MnTi2SbO8 [Cmmm]; r²SCAN+U; volume 10.8 Å³/atom
Mg₂Ta₂Ir₃ [R-3m]; r2SCAN; calculated energy band gap 0.00 eV
Ti₈In₂Sb [C2/m]; r2SCAN; average partial charge on titanium by Bader partitioning 0.52 e; average partial charge on indium by Bader partitioning -1.21 e; average partial charge on antimony by Bader partitioning -1.72 e
Ba2V3O8(OH) [P21/m]; r²SCAN+U; 44 component of the elastic stiffness tensor in Voigt notation 38.1 GPa; 55 component of the elastic stiffness tensor in Voigt notation 37.6 GPa; 66 component of the elastic stiffness tensor in Voigt notation 45.9 GPa; 15 component of the elastic stiffness tensor in Voigt notation -11.8 GPa; 25 component of the elastic stiffness tensor in Voigt notation -1.3 GPa; 35 component of the elastic stiffness tensor in Voigt notation -4.3 GPa
CuInHfTe₃ [P2₁/m]; r²SCAN+rVV10; minimum copper–tellurium bond distance d_min 2.60 Å; minimum hafnium–tellurium bond distance d_min 2.79 Å; minimum indium–tellurium bond distance d_min 3.30 Å
RaNpO₃ [Imma]; r²SCAN+U; Vzz(Ra) -9.99 ×10²¹ V/m²; EFG asymmetry (Ra) 0.63
BaYPd2 [P4/mmm]; r2SCAN; Ba 5d PDOS at EF (states/eV/Ba atom) 0.57; Y 4d PDOS at EF (states/eV/Y atom) 0.60; Pd 4d PDOS at EF (states/eV/Pd atom) 0.095
Na₂Au₃Si₂ [C2/m]; r2SCAN; CIE 1976 lightness 75; CIELAB a* 0.00; CIE b* 0.00; C* (CIELAB color) 1
K₃IF₈ [I4/mmm]; r²SCAN shifted to the HSE06 gap; direct absorption onset at α = 1 μm⁻¹ 5.62 eV; calculated absorption edge offset above Eg 0.13 eV; direct absorption onset at α = 10 μm⁻¹ 5.62 eV; absorption coefficient at 589 nm from direct transitions 0.00 per μm; ideal solar cell efficiency for a 0.5 μm thick absorber with direct absorption only 0.0 %
CaSnI₄ [C2/m]; r²SCAN+rVV10; Sn 5s electron count per atom (filled states) 2.0; DOS-weighted average of E − E_VBM over occupied Sn 5s states -5.44 eV; Sn 5p electron count per atom (filled states) 1.7; I 5p electron count per atom (filled states) 5.4; DOS-weighted average of E − E_VBM over occupied I 5p states -2.16 eV
La4PdTe3 [Cmmm]; HSE06; calculated energy band gap 0.00 eV
NaSrPd4 [F-43m]; r2SCAN; Vzz(Na) 0.00 ×10²¹ V/m²; Vzz(Sr) 0.00 ×10²¹ V/m²; Vzz(Pd) -7.96 ×10²¹ V/m²; EFG asymmetry (Pd) 0.00; magnitude of the Pd quadrupole coupling constant 127 MHz; highest NQR transition frequency for Pd 38.1 MHz
Rb₃PbF₇ [Cm]; r²SCAN shifted to the HSE06 gap; index of refraction at 7° to the a-axis for a wavelength of 589 nm 1.47; refractive index at 589 nm for light polarized nearly perpendicular to the ab plane 1.49; refractive index for 589 nm light polarised parallel to the b-axis 1.49
Zr₅NbRh₄ [P4/mmm]; r2SCAN; interband part of Im ε(ω) at a photon energy of 3 eV 13; interband part of Im ε(ω) at a photon energy of 5 eV 13
Sc₂MgGa [P4/mmm]; r2SCAN; d ln μ/d ln V of the magnetic moment μ 1.31; bulk modulus B 66.1 GPa
ScZrAl₂ [Cmmm]; r2SCAN; interband part of Im ε(ω) at a photon energy of 3 eV 13; interband part of Im ε(ω) at a photon energy of 5 eV 9.5